DFT results

According to r²SCAN, an O atom (bonded to 3 Zn; 2.57 Å from the defect) at interstitial H (charge -1; as H on metal; nearest metals Zn at 1.7 Å, Zn at 1.9 Å, Zn at 2.3 Å, Zn at 2.8 Å and Zn at 3.0 Å) in amorphous Ga-Zn oxide (Ga:Zn = 1:1) (remark: such values missed their lab check; a learned potential made the glass; usually not the lowest form at this charge; includes a lasting rearrangement of the glass) has a ¹⁷O quadrupole coupling constant (C_Q) of 4.06 MHz and a η_Q of 0.58. According to LAK on r²SCAN geometries, an O atom (bonded to 1 In, 1 Ga and 2 Zn; 3.15 Å from the defect) at an O vacancy holding two H (charge +2; as one H on metal and a hydroxyl; the missing O was bonded to 1 Ga and 3 Zn; nearest metals Zn at 1.8 Å, Zn at 1.9 Å, Zn at 2.7 Å, Ga at 3.1 Å and In at 3.4 Å) in am-InGaZnO4 (remark: such values missed their lab check; a learned potential made the glass; the sign means little, as η is near 1) has a ¹⁷O quadrupole coupling constant (C_Q) of 1.87 MHz. At the HSE06 on r²SCAN geometries level, an O atom (bonded to 2 Ga and 1 Zn; 3.50 Å from the defect) at an O vacancy holding two H (charge +2; as one H on metal and a hydroxyl; the missing O was bonded to 1 In and 3 Zn; nearest metals Zn at 2.0 Å, Zn at 2.0 Å, In at 2.1 Å, Zn at 2.4 Å and Zn at 3.6 Å) in amorphous multicomponent oxide with In, Ga and Zn cations in a mole ratio of 1:1:2 (remark: such values missed their lab check; a learned potential made the glass) shows a ¹⁷O quadrupole coupling constant (C_Q) of -4.06 MHz. At the LAK on r²SCAN geometries level, an O atom (bonded to 1 In and 3 Zn; to 2 In and 2 Zn without the defect; 3.14 Å from the defect) at an O vacancy holding one H (charge -1; as H on metal; the missing O was bonded to 2 In and 2 Zn; nearest metals In at 1.6 Å, In at 1.9 Å, In at 2.5 Å, Zn at 2.5 Å and Zn at 2.8 Å) in amorphous multicomponent oxide with In, Ga and Zn cations in a mole ratio of 5:1:6 (remark: such values missed their lab check; a learned potential made the glass; it may ionize in a larger cell; metals trap two of the electrons, and in HSE06 such forms are almost never as stable as charge +1; includes a lasting rearrangement of the glass) shows a ¹⁷O quadrupole coupling constant (C_Q) of -1.59 MHz. At the LAK on r²SCAN geometries level, an O atom (bonded to 4 Zn; 3.67 Å from the defect) at an O vacancy (charge +2; the missing O was bonded to 1 In, 1 Ga and 1 Zn; nearest metals Ga at 1.9 Å, In at 2.1 Å, Zn at 2.3 Å, Zn at 3.2 Å and Zn at 3.3 Å) in amorphous In-Ga-Zn oxide (In:Ga:Zn = 1:1:4) (remark: such values missed their lab check; a learned potential made the glass; includes a lasting rearrangement of the glass) shows a ¹⁷O quadrupole coupling constant (C_Q) of 1.28 MHz. At the r²SCAN with semicore states level, an O atom (bonded to 3 In and 1 Ga at 1.97 to 2.17 Å) in amorphous multicomponent oxide with In, Ga and Zn cations in a mole ratio of 2:1:1 (no defects, quench #2) (remark: such values missed their lab check; a learned potential made the glass) shows a ¹⁷O quadrupole coupling constant (C_Q) of 2.74 MHz. According to LAK on r²SCAN geometries, an O atom (bonded to 2 In and 1 Zn; 3.69 Å from the defect) at interstitial H (charge +1; as a hydroxyl; nearest metals Zn at 2.4 Å, Zn at 2.4 Å, In at 2.7 Å, In at 3.4 Å and Ga at 3.5 Å) in amorphous multicomponent oxide with In, Ga and Zn cations in a mole ratio of 2:2:1 (remark: such values missed their lab check; a learned potential made the glass) has a ¹⁷O quadrupole coupling constant (C_Q) of 5.81 MHz. At the r²SCAN level, an O atom (bonded to 3 Zn at 1.93 to 1.97 Å) in amorphous multicomponent oxide with In, Ga and Zn cations in a mole ratio of 2:1:2 (no defects, quench #4) (remark: such values missed their lab check; a learned potential made the glass) shows a ¹⁷O quadrupole coupling constant (C_Q) of 3.79 MHz and a η_Q of 0.52.